First-principles data

According to transition-state theory on ωB97M-V//r2SCAN+rVV10, the reaction Ge-H* + SiH2Cl2 → Ge-Cl* + SiH3Cl (ligand's swap with surface hydrogen) on H-covered Ge(100)-(2×1) at 1 ML (one H per dimer atom) (surface cell area 1.28 nm²) (remark: not checked against measurements) has a log10 of the rate of crossing the barrier in s⁻¹ (from the gas at 1 Torr, per free site, 100 °C) of -14.7, a log10 of the rate of crossing the barrier in s⁻¹ (from the gas at 1 Torr, per free site, 200 °C) of -11.3, a log10 of the rate of crossing the barrier in s⁻¹ (from the gas at 1 Torr, per free site, 300 °C) of -9.0, a log10 of the rate of crossing the barrier in s⁻¹ (from the gas at 1 Torr, per free site, 400 °C) of -7.3, a log10 of the rate constant of crossing the barrier in s⁻¹ (from the adsorbed state, 100 °C) of -7.9 and a log10 of the rate constant of crossing the barrier in s⁻¹ (from the adsorbed state, 200 °C) of -3.6.
According to transition-state theory on HSE06-D3(BJ)//r2SCAN+rVV10, the reaction O-GeH3* + NH3 → O-GeH2(NH2)* + H2 (co-reactant's ligand exchange; following O-H* + Ge2H6 → O-GeH3* + GeH4; the grafted Ge is bonded to one O of the surface; GeH3 = germyl) on hydroxylated α-cristobalite SiO2(101) (single silanols, 4.9 OH/nm²) (1.63 nm² surface cell) (remark: r2SCAN+rVV10 missed its lab check on barriers) has a log10 of the rate of crossing the barrier in s⁻¹ (from the gas at 1 Torr, per free site, 100 °C) of -13.9, a log10 of the rate of crossing the barrier in s⁻¹ (from the gas at 1 Torr, per free site, 200 °C) of -10.9, a log10 of the rate of crossing the barrier in s⁻¹ (from the gas at 1 Torr, per free site, 300 °C) of -8.9, a log10 of the rate of crossing the barrier in s⁻¹ (from the gas at 1 Torr, per free site, 400 °C) of -7.5, a log10 of the rate constant of crossing the barrier in s⁻¹ (from the adsorbed state, 100 °C) of -12.8 and a log10 of the rate constant of crossing the barrier in s⁻¹ (from the adsorbed state, 200 °C) of -7.9.
According to transition-state theory on HSE06-D3(BJ)//r2SCAN+rVV10, the reaction Si2Cl6 → SiCl3* + SiCl3* (dissociative adsorption; SiCl3 = trichlorosilyl) on bare TiO2 anatase (101) (1.16 nm² surface cell) (remark: r2SCAN+rVV10 missed its lab check on barriers) has a log10 of the rate of crossing the barrier in s⁻¹ (from the gas at 1 Torr, per free site, 200 °C) of -2.7, a log10 of the rate of crossing the barrier in s⁻¹ (from the gas at 1 Torr, per free site, 300 °C) of -2.3, a log10 of the rate of crossing the barrier in s⁻¹ (from the gas at 1 Torr, per free site, 400 °C) of -2.0, a log10 of the rate constant of crossing the barrier in s⁻¹ (from the adsorbed state, 100 °C) of -4.0, a log10 of the rate constant of crossing the barrier in s⁻¹ (from the adsorbed state, 200 °C) of -0.4 and a log10 of the rate constant of crossing the barrier in s⁻¹ (from the adsorbed state, 300 °C) of 1.9.
At the transition-state theory on rev-vdW-DF2//r2SCAN+rVV10 level, the reaction Si-H* + SiH2Me2 → Si-SiHMe2* + H2 (ligand exchange on a hydrogen-ended surface) on 2×1-reconstructed Si(100) surface with each dimer atom capped by a single hydrogen atom (1.18 nm² surface cell) (remark: not checked against measurements) shows a log10 of the rate of crossing the barrier in s⁻¹ (from the gas at 1 Torr, per free site, 100 °C) of -22.2, a log10 of the rate of crossing the barrier in s⁻¹ (from the gas at 1 Torr, per free site, 200 °C) of -17.0, a log10 of the rate of crossing the barrier in s⁻¹ (from the gas at 1 Torr, per free site, 300 °C) of -13.6, a log10 of the rate of crossing the barrier in s⁻¹ (from the gas at 1 Torr, per free site, 400 °C) of -11.1, a log10 of the rate constant of crossing the barrier in s⁻¹ (from the adsorbed state, 100 °C) of -14.9 and a log10 of the rate constant of crossing the barrier in s⁻¹ (from the adsorbed state, 200 °C) of -9.0.
At the transition-state theory on HSE06-D3(BJ)//r2SCAN+rVV10 level, the ligand transfer Cl* + HI → I* + HCl, which hands I to a top Cu atom (originally bonded to 3 Cl) on CuCl (110) surface (surface unit cell of 1.60 nm²) (remark: r2SCAN+rVV10 missed its lab check on barriers; a lower path may exist; the whole slab distorted, so it may not be the real surface) shows a log10 of the rate of crossing the barrier in s⁻¹ (from the gas at 1 Torr, per free site, 150 °C) of 3.7, a log10 of the rate of crossing the barrier in s⁻¹ (from the gas at 1 Torr, per free site, 250 °C) of 3.3, a log10 of the rate of crossing the barrier in s⁻¹ (from the gas at 1 Torr, per free site, 350 °C) of 3.1, a log10 of the rate constant of crossing the barrier in s⁻¹ (from the adsorbed state, 150 °C) of 7.8, a log10 of the rate constant of crossing the barrier in s⁻¹ (from the adsorbed state, 250 °C) of 8.5 and a log10 of the rate constant of crossing the barrier in s⁻¹ (from the adsorbed state, 350 °C) of 9.0.
At the transition-state theory on rev-vdW-DF2//r2SCAN+rVV10 level, the ligand transfer F* + Htfac → tfac* + HF (tfac = trifluoroacetylacetonate), which hands tfac to a top Hf atom (originally bonded to 5 F and 3 O) on HfO2(-111) (monoclinic, fluorinated surface, 18.3 F/nm²) (surface unit cell of 1.31 nm²) (remark: r2SCAN+rVV10 missed its lab check on barriers; the barrier may be largely the molecule's release from another site; the starting site has a lower form; the surface is metastable, as it has a lower form) shows a log10 of the rate of crossing the barrier in s⁻¹ (from the gas at 1 Torr, per free site, 150 °C) of -11.0, a log10 of the rate of crossing the barrier in s⁻¹ (from the gas at 1 Torr, per free site, 250 °C) of -8.9, a log10 of the rate of crossing the barrier in s⁻¹ (from the gas at 1 Torr, per free site, 350 °C) of -7.5, a log10 of the rate constant of crossing the barrier in s⁻¹ (from the adsorbed state, 150 °C) of -5.8, a log10 of the rate constant of crossing the barrier in s⁻¹ (from the adsorbed state, 250 °C) of -2.3 and a log10 of the rate constant of crossing the barrier in s⁻¹ (from the adsorbed state, 350 °C) of 0.2.
According to transition-state theory on ωB97M-V//r2SCAN+rVV10, the reaction H2O(g) → OH* + H* (dissociative adsorption) at the two atoms of one dimer (bare C and bare C) on otherwise H-covered diamond(001)-2×1 (1.01 nm² cell) (remark: r2SCAN+rVV10 missed its lab check on barriers) has a log10 of the rate of crossing the barrier in s⁻¹ (from the gas at 1 Torr, per free site, 700 °C) of -1.3, a log10 of the rate of crossing the barrier in s⁻¹ (from the gas at 1 Torr, per free site, 900 °C) of -0.6, a log10 of the rate of crossing the barrier in s⁻¹ (from the gas at 1 Torr, per free site, 1100 °C) of -0.1 and a log10 of the rate constant of crossing the barrier in s⁻¹ (from the adsorbed state, 700 °C) of 6.0.
At the transition-state theory on rev-vdW-DF2//r2SCAN+rVV10 level, the reaction O-GaEt2* + O3 → O-GaEt(CH2CH2-OOOH)* (oxidant's insertion; following O-H* + GaEt3 → O-GaEt2* + C2H6; the grafted Ga is bonded to one O and one OH of the surface) on hydroxylated beta-Ga2O3 (010) surface with 5.8 terminal and 5.8 bridging OH groups per square nanometre (surface cell area 1.37 nm²) (remark: not checked against measurements; a higher saddle may lie on the way; a lower path may exist; one determinant describes ozone poorly) shows a log10 of the rate of crossing the barrier in s⁻¹ (from the gas at 1 Torr, per free site, 200 °C) of 3.8, a log10 of the rate of crossing the barrier in s⁻¹ (from the gas at 1 Torr, per free site, 300 °C) of 3.5 and a log10 of the rate of crossing the barrier in s⁻¹ (from the gas at 1 Torr, per free site, 400 °C) of 3.3.
According to transition-state theory on r2SCAN+rVV10, the reaction NH3(g) + C2H5* → NH2* + C2H6(g) (exchange with a surface group; the molecule's H atom bonds to the surface group's C atom, and the rest of the molecule stays on the surface) at a surface Al atom on otherwise clean AlN(10-10) (H adsorbed on a neighboring N atom, simulation cell of 1.23 nm²) (remark: not checked against measurements) has a log10 of the rate of crossing the barrier in s⁻¹ (from the gas at 1 Torr, per free site, 1100 °C) of 4.4, a log10 of the rate of crossing the barrier in s⁻¹ (from the gas at 1 Torr, per free site, 1350 °C) of 4.2, a log10 of the rate of crossing the barrier in s⁻¹ (from the gas at 1 Torr, per free site, 1600 °C) of 4.1, a log10 of the rate constant of crossing the barrier in s⁻¹ (from the adsorbed state, 1100 °C) of 7.8, a log10 of the rate constant of crossing the barrier in s⁻¹ (from the adsorbed state, 1350 °C) of 8.7 and a log10 of the rate constant of crossing the barrier in s⁻¹ (from the adsorbed state, 1600 °C) of 9.3.
At the transition-state theory on RPBE//r2SCAN+rVV10 level, the reaction Si2H6(g) → SiH3* + SiH3* (dissociative adsorption; SiH3 goes to the Ga atom and SiH3 to the As atom) at two top atoms that face each other across a trough (bare Ga and bare As) on clean GaAs(110) (1.35 nm² cell) (remark: r2SCAN+rVV10 missed its lab check on barriers) shows a log10 of the rate of crossing the barrier in s⁻¹ (from the gas at 1 Torr, per free site, 400 °C) of -13.2, a log10 of the rate of crossing the barrier in s⁻¹ (from the gas at 1 Torr, per free site, 550 °C) of -10.5 and a log10 of the rate of crossing the barrier in s⁻¹ (from the gas at 1 Torr, per free site, 700 °C) of -8.6.
According to transition-state theory on ωB97M-V//r2SCAN+rVV10 with a CCSD(T) cluster correction, the reaction O-H* + Si2Cl6 → O-Si(SiCl3)Cl2* + HCl (first ligand exchange; SiCl3 = trichlorosilyl) on OH/H-terminated Si0.5Ge0.5(100), OH on the dimer Si and H on the dimer Ge, alternating sides along the row (surface cell area 1.22 nm²) (remark: r2SCAN+rVV10 missed its lab check on barriers; one random arrangement of the alloy) has a log10 of the rate of crossing the barrier in s⁻¹ (from the gas at 1 Torr, per free site, 100 °C) of -1.6, a log10 of the rate of crossing the barrier in s⁻¹ (from the gas at 1 Torr, per free site, 200 °C) of -1.4, a log10 of the rate of crossing the barrier in s⁻¹ (from the gas at 1 Torr, per free site, 300 °C) of -1.3, a log10 of the rate of crossing the barrier in s⁻¹ (from the gas at 1 Torr, per free site, 400 °C) of -1.2, a log10 of the rate constant of crossing the barrier in s⁻¹ (from the adsorbed state, 100 °C) of 3.5 and a log10 of the rate constant of crossing the barrier in s⁻¹ (from the adsorbed state, 200 °C) of 5.2.
At the transition-state theory on RPBE//r2SCAN+rVV10 level, the etch step (*N)2(*NH)TiF + HF(g) → (*N)2TiF2···*NH2 (HF adding across the Ti-N back bond (to *NH); Ti in place of the reacting Si atom) on β-Si3N4(0001) with 6.0 NH2 and 6.0 NH per nm² (1.50 nm² cell) (remark: r2SCAN+rVV10 missed its lab check on barriers) shows a log10 of the rate of crossing the barrier in s⁻¹ (from the gas at 1 Torr, per free site, 250 °C) of -1.6, a log10 of the rate of crossing the barrier in s⁻¹ (from the gas at 1 Torr, per free site, 600 °C) of 0.2, a log10 of the rate constant of crossing the barrier in s⁻¹ (from the adsorbed state, 25 °C) of -1.4, a log10 of the rate constant of crossing the barrier in s⁻¹ (from the adsorbed state, 250 °C) of 4.6 and a log10 of the rate constant of crossing the barrier in s⁻¹ (from the adsorbed state, 600 °C) of 7.9.
At the transition-state theory on r2SCAN+rVV10 level, the reaction O-AlH2(NEtMe2)* + H2O → O-AlH(OH)(NEtMe2)* + H2 (co-reactant's ligand exchange; following O-H* + AlH3(NEtMe2) → O-AlH2(NEtMe2)* + H2; the grafted Al is bonded to one O and one OH of the surface) on hydroxylated α-Al2O3(0001), with 15.3 bridging OH per nm² (1.37 nm² cell) (remark: this method missed its lab check on barriers; other bonds change too) shows a log10 of the rate of crossing the barrier in s⁻¹ (from the gas at 1 Torr, per free site, 200 °C) of 4.9, a log10 of the rate of crossing the barrier in s⁻¹ (from the gas at 1 Torr, per free site, 300 °C) of 4.6, a log10 of the rate of crossing the barrier in s⁻¹ (from the gas at 1 Torr, per free site, 400 °C) of 4.4, a log10 of the rate constant of crossing the barrier in s⁻¹ (from the adsorbed state, 100 °C) of 6.5, a log10 of the rate constant of crossing the barrier in s⁻¹ (from the adsorbed state, 200 °C) of 7.9 and a log10 of the rate constant of crossing the barrier in s⁻¹ (from the adsorbed state, 300 °C) of 8.8.
At the transition-state theory on r2SCAN+rVV10 level, the reaction H2(g) + CH3* → H* + CH4(g) (exchange with a surface group; the molecule's H atom bonds to the surface group's C atom, and the rest of the molecule stays on the surface) at a surface In atom on otherwise clean InN(10-10) surface (adjacent N-H group, surface supercell of 1.61 nm²) (remark: not checked against measurements) shows a log10 of the rate of crossing the barrier in s⁻¹ (from the gas at 1 Torr, per free site, 400 °C) of -3.6, a log10 of the rate of crossing the barrier in s⁻¹ (from the gas at 1 Torr, per free site, 550 °C) of -2.4 and a log10 of the rate of crossing the barrier in s⁻¹ (from the gas at 1 Torr, per free site, 700 °C) of -1.5.
At the transition-state theory on HSE06-D3(BJ)//r2SCAN+rVV10 level, the reaction WF6 → WF5* + F* (dissociative adsorption) on InAs(110) surface, no adsorbates or surface termination groups (surface cell area 1.57 nm²) (remark: r2SCAN+rVV10 missed its lab check on barriers) shows a log10 of the rate of crossing the barrier in s⁻¹ (from the gas at 1 Torr, per free site, 100 °C) of -1.1, a log10 of the rate of crossing the barrier in s⁻¹ (from the gas at 1 Torr, per free site, 200 °C) of -0.6, a log10 of the rate of crossing the barrier in s⁻¹ (from the gas at 1 Torr, per free site, 300 °C) of -0.2, a log10 of the rate of crossing the barrier in s⁻¹ (from the gas at 1 Torr, per free site, 400 °C) of 0.1, a log10 of the rate constant of crossing the barrier in s⁻¹ (from the adsorbed state, 100 °C) of 2.1 and a log10 of the rate constant of crossing the barrier in s⁻¹ (from the adsorbed state, 200 °C) of 4.4.
According to transition-state theory on rev-vdW-DF2//r2SCAN+rVV10, the reaction AlMe3 → AlMe2* + Me* (dissociative adsorption) on adsorbate-free monoclinic WO3(001) (surface cell area 1.08 nm²) (remark: r2SCAN+rVV10 missed its lab check on barriers) has a log10 of the rate of crossing the barrier in s⁻¹ (from the gas at 1 Torr, per free site, 200 °C) of 1.3, a log10 of the rate of crossing the barrier in s⁻¹ (from the gas at 1 Torr, per free site, 300 °C) of 0.8 and a log10 of the rate of crossing the barrier in s⁻¹ (from the gas at 1 Torr, per free site, 400 °C) of 0.5.
At the transition-state theory on r2SCAN+rVV10 level, the etch step NF3(g) → F (on 1 Zn) + F (on 2 Zn) + NF (on 1 O), with the surface's Zn-O formed, and Zn-O parted (NF3 breaking its N-F bond) on bare (10-10)-oriented wurtzite ZnO surface (1.34 nm² supercell) (remark: not checked against measurements; a lower path may exist) shows a log10 of the rate of crossing the barrier in s⁻¹ (from the gas at 1 Torr, per free site, 25 °C) of 2.6, a log10 of the rate of crossing the barrier in s⁻¹ (from the gas at 1 Torr, per free site, 250 °C) of 2.3, a log10 of the rate of crossing the barrier in s⁻¹ (from the gas at 1 Torr, per free site, 600 °C) of 2.4, a log10 of the rate constant of crossing the barrier in s⁻¹ (from the adsorbed state, 25 °C) of 7.1, a log10 of the rate constant of crossing the barrier in s⁻¹ (from the adsorbed state, 250 °C) of 9.4 and a log10 of the rate constant of crossing the barrier in s⁻¹ (from the adsorbed state, 600 °C) of 10.6.